{"formula": "amorphous InGaZnO4 (quenching rate = 270 K/ps) with one O atom replaced by F", "case": "O site with bonds of 1.90 Å to Ga, 1.98 and 2.05 Å to Zn and 2.19 Å to In before substitution", "xc": "HISS", "remark": "a learned potential made the glass; not checked against measurements; one site in one model; includes a lasting rearrangement of the glass", "trap depth E_c − E_t (+/-) [eV]": -0.44}